Simulation summary

| Crystal | System | Functional | Remark | Result |
|---|---|---|---|---|
| β-Si3N4(0001) with 6.0 F per nm² and 6.0 NH per nm² | recoil ejection of SiF from the surface, outward-normal kick to SiF (3× Si-N surface bonds, Si at −1.28 Å relative to the highest atom), 1.50 nm² cell area, 0 K, one trajectory, 21.86 eV recoil, fragment comprising the kicked atoms and ligands that remained bound to them, less any that dissociated | r2SCAN molecular dynamics | - | force pulling the departing fragment back (at 5.73 fs) 7.75 eV/Å; force pulling the departing fragment back (at 11.63 fs) 9.38 eV/Å; force pulling the departing fragment back (at 19.05 fs) 7.57 eV/Å; force pulling the departing fragment back (at 27.44 fs) 6.20 eV/Å; force pulling the departing fragment back (at 37.19 fs) 5.05 eV/Å; force pulling the departing fragment back (at 52.19 fs) 3.86 eV/Å |
| an extra Ge atom in amorphous ZrB2 | relaxed from the largest voids, mean over sites | RPBE on r2SCAN geometries | not checked against measurements; a learned potential made the glass | solution energy (against bulk Ge) 0.97 eV |
| aqueous half-reaction [TiCl(OH)3(H2O)2] + e⁻ ⇌ [TiCl(OH)3(H2O)2]⁻ | - | ωB97M-V/SMD//B3LYP-D4 with no outer waters and a literature proton hydration energy | this method missed its lab check; the method's mean absolute error on like measurements is 0.49 V | standard reduction potential vs SHE -0.67 V |
| SiGe (F-43m) with S on 6.25% of the Ge sites (1.5×10²¹ cm⁻³) | ordered alloy, periodic array of neutral dopants, at the undoped r2SCAN lattice, no spin-orbit coupling | DFT-r2SCAN | not checked against measurements; its carriers are neither clearly free nor bound | theoretical mean energy of the impurity band in the gap (above the valence band edge) 0.85 eV; theoretical bottom of the impurity band in the gap (above the valence band edge) 0.37 eV; theoretical top of the impurity band in the gap (above the valence band edge) 1.05 eV; filling of the impurity band in the gap 96 %; share on S of the impurity band in the gap 15 %; share on S's neighbors of the impurity band in the gap 36 % |
| Langmuir–Hinshelwood step (CH3)3CNH2* + O* → CH3C(CH2)(CH3)NH2* + OH* on the (110) surface of Mo precovered with 10.7 O per nm² | lateral cell area: 1.12 nm² | harmonic transition-state theory on rev-vdW-DF2 | this method missed its lab check on clean surfaces' barriers; the layer has a lower arrangement that the search missed; the layer rearranges into a higher form than its reference, and a lower one may exist; may be too fast, as any rise to the separated fragments isn't counted | log10 of the forward rate constant in s⁻¹ (200 °C, per site at unit coverages) -2.9; log10 of the forward rate constant in s⁻¹ (300 °C, per site at unit coverages) -0.2; log10 of the forward rate constant in s⁻¹ (400 °C, per site at unit coverages) 1.6 |
| hydroxylated monoclinic ZrO2(-111), with 4.5 bridging OH per nm² | surface Zr atom (bonded to 6 O; 1.2 Å below the adsorbate-free surface's top heavy atom) beside the adsorbed product of the step O-H* + (O)2Zr(C5H5)(NMe2)* → (O)3Zr(C5H5)* + HNMe2 (earlier: ZrCp(NMe2)3 binds at O-H and loses NMe2 as HNMe2, then the grafted group loses NMe2 as HNMe2 to another O-H), coverage 0.75 per nm² | HSE06 ΔSCF on r2SCAN+rVV10 geometries | its lab check passed, but had no case like this; the product may have lower forms; less sure for a transition metal in a compound | core-level Zr 3d5/2 binding-energy shift (relative to the substrate's own line) 0.63 eV |
| amorphous In-Zn oxide (In:Zn = 2:1) | O atom (bonded to 2 In and 2 Zn; 2.50 Å from the defect) at an O vacancy with one H 4.4 Å away (charge -1; as H on metal; the missing O was bonded to 2 In and 2 Zn; the metals nearest to the vacant site are In at 1.8 Å, In at 2.0 Å, Zn at 2.2 Å, Zn at 3.2 Å and In at 3.5 Å) | DFT-r2SCAN | such values missed their lab check; a learned potential made the glass; the structure isn't a minimum in HSE06; it may ionize in a larger cell; metals trap two of the electrons, and in HSE06 such forms are almost never as stable as charge +1 | quadrupole coupling C_Q of ¹⁷O 1.95 MHz; field-gradient asymmetry η 0.47 |
| excess La atom in non-crystalline Y2Si2O7 | q = +3, midgap Fermi level, mean over the most stable site in each supercell | r2SCAN+rVV10 on r2SCAN geometries | not checked against measurements; a learned potential made the glass | solution energy (against bulk La) -4.62 eV; solution energy (against a free La atom) -8.84 eV |
| thermal ALD of TiSi2 on Si/Ti-terminated C54-TiSi2(131) (axes a < b < c) from TiF4, then SiHCl3, then H2 | doses: 10 Pa for 2 s then 100 Pa for 10 s then 100 Pa for 10 s, with 5 s purges | a mean-field microkinetic model on r2SCAN+rVV10//rev-vdW-DF2 (worse than guessing on published processes) | this model missed its lab check; some by-products' volatility is assumed; no growth of TiSi2; that may be false, as this functional puts deposition too far uphill; not yet steady | net Si growth per cycle (300 °C) 0.00 atoms/nm²; net Ti growth per cycle (300 °C) 0.00 atoms/nm² |
| clean Pt(111) | ordered monolayer of the phosphonic acid C4H11O3P (R-PO(OH)2 → RPO3* + H2, R = butyl), coverage 4.28 molecules nm⁻², 2 per surface cell | optB88-vdW on rev-vdW-DF2 geometries | not checked against measurements | reaction energy per molecule (from the uncoated surface and the gas, negative if favourable) -0.29 eV |
| non-crystalline Ga-Zn oxide of metal composition Ga:Zn = 2:1 | O atom (of a hydroxyl; neighbours Ga at 1.84 Å (which has 4 O), Ga at 1.92 Å (5 O); H at 0.993 Å; 0.99 Å from the defect) at interstitial H (charge +1; as a hydroxyl; nearest metals Ga at 2.3 Å, Ga at 2.4 Å, Ga at 2.6 Å, Ga at 3.3 Å and Ga at 3.3 Å) | HSE06 on r2SCAN geometries | such values missed their lab check; a learned potential made the glass | quadrupole coupling C_Q of ¹⁷O 7.90 MHz; field-gradient asymmetry η 0.40 |
| WOCl4 on Si-terminated tetragonal WSi2(112) with 7.2 preadsorbed H atoms per nm² | lateral cell area: 1.24 nm² | rev-vdW-DF2 | the layer rearranges into a higher form than its reference, and a lower one may exist | shortest bond from adsorbate W to surface Si 2.53 Å; shortest bond from adsorbate W to surface W 3.38 Å; shortest bond from adsorbate Cl to surface Si 2.15 Å; shortest bond from adsorbate O to surface Si 1.77 Å; longest W-Cl bond length within the adsorbate 2.81 Å; W-O bond length within the adsorbate 1.83 Å |